Formula & System & Method & Remark & Result \\
\hline
amorphous SiO$_{2}$ with 4.1 OH/nm² & reaction O-[C8H11O2Si]* + MoO2Cl2 → O-MoOCl2(O[C8H11O2Si])* at a full inhibitor layer of trimethoxy(phenyl)silane (bound by SiPh(OMe)3 + H* → SiC8H11O2* + CH4O; 2.1 per nm²), 1.45 nm² cell & r2SCAN+rVV10 & one patch of a glass that a learned potential made; the slab has a lower form & Bader charge on the reacting Si atom in the transition state 3.20 e; Bader charge on the reacting Mo atom in the transition state 2.60 e \\
β-Si3N4(0001) with 6.0 NH2 and 6.0 NH per nm² & etch step (*N)2(*NH)Si(CH3) + H2O(g) → (*N)2Si(CH3)(OH)···*NH2 (H2O adding across the Si-N back bond (to *NH)), 1.50 nm² cell & r2SCAN+rVV10 & charges from the smooth valence density & Bader charge on the reacting Si in the TS 3.00 e; Bader charge on the reacting N in the TS -1.92 e; Bader charge on the reacting O in the TS -1.40 e; Bader charge on the reacting H in the TS 0.57 e \\